Calculated properties

bare Cu(111) surface, reaction Hf(OiPr)4 → Hf(OiPr)3* + OiPr* (Hf(OiPr)4 = tetraisopropoxohafnium), surface cell area 1.48 nm² | r²SCAN+rVV10 | Bader charge on the reacting Cu atom in the transition state: -0.05 e | Bader charge on the reacting Hf atom in the transition state: 2.43 e | Bader charge on the reacting O atom in the transition state: -1.14 e
Cu2O(100) with 5.6 bridging OH per nm² (a model of copper's native oxide), reaction AlMe3 → AlMe2* + Me* (AlMe3 = trimethylaluminium), 1.43 nm² cell | r²SCAN+rVV10 (remark: the saddle covers only part of the step) | Bader charge on the reacting Cu atom in the transition state: 0.61 e | Bader charge on the reacting O atom in the transition state: -1.35 e | Bader charge on the reacting Al atom in the transition state: 2.42 e | Bader charge on the reacting C atom in the transition state: -0.59 e